With DFT (PBEsol), we obtain for neutral Ti_{Nb} in rhombohedral TiNb2Ru4Al (R-3m) (calculated in a cell of 32 atoms) a DOS within ~0.4 eV of EF of 0.459 states/eV per atom. With vdW-DF3-opt2, we obtain for cubic WPd12 (Im-3) a DOS within ~0.4 eV of EF of 1.152 states/eV per atom. With DFT (r2SCAN), we obtain for neutral V_{Cu} (5-fold site) in tetragonal Ba2MgCu3As4 (P-4m2) (calculated in a cell of 30 atoms) a DOS within ~0.4 eV of EF of 0.278 states/eV per atom. With WC, we obtain for Al_{Fe} in L12 FePd3 (25% Al doping) a DOS within ~0.4 eV of EF of 0.831 states/eV per atom, a spin polarization ratio near the Fermi energy of -27.79 %, a net spin magnetic moment per cell of 12.86 μB and a max. atomic spin moment ms of 3.430 μB. Calculations on Ga_{B} in tetragonal Nb2RuB2 (P4/mnc) (substitution level 1/16) with DFT (PBEsol) yield a DOS within ~0.4 eV of EF of 0.562 states/eV per atom. Calculations on Cd_{Al} in rhombohedral Ga4AlAsSb4 (R3m) (substitution level 1/4) with hybrid DFT (HSE06) yield a DOS within ~0.4 eV of EF of 0.118 states/eV per atom. Calculations on neutral Y_{Ir} in rhombohedral Y4RuIr2 (R-3m) (calculated in a cell of 28 atoms) with SOGGA11 yield a DOS within ~0.4 eV of EF of 0.583 states/eV per atom. Calculations on Ag_{Cu} (site 1 of 2) in orthorhombic Hf2Cu3Ga (Fmmm) (5.56% Ag doping) with DFT (r2SCAN) (remark: doubtful: the cells may differ in a second way, such as a distortion that only some of them made, so their differences needn't come from the stated change) yield a DOS within ~0.4 eV of EF of 0.641 states/eV per atom. With hybrid DFT (HSE06), we obtain for neutral V_{Be} (site 2 of 2) in hexagonal Be2Ru (P6_3/mmc) (calculated in a cell of 36 atoms) a DOS within ~0.4 eV of EF of 0.482 states/eV per atom. With DFT (r2SCAN), we obtain for cubic W6IrCo (Pm-3) a DOS within ~0.4 eV of EF of 0.888 states/eV per atom, a spin polarization ratio near the Fermi energy of -5.61 % and a max. atomic spin moment ms of 1.673 μB. With DFT (LDA), we obtain for neutral Rh_{Al} in tetragonal NbRh2Al (P4/mmm) (calculated in a cell of 32 atoms) a DOS within ~0.4 eV of EF of 0.679 states/eV per atom. Calculations on a neutral Ga vacancy (site 1 of 4) in Ga4Al4N7As (Cm) (32-atom cell) with DFT (LDA) (remark: doubtful: a missing or small moment may come from starting with too little spin, or none) yield a DOS within ~0.4 eV of EF of 0.159 states/eV per atom.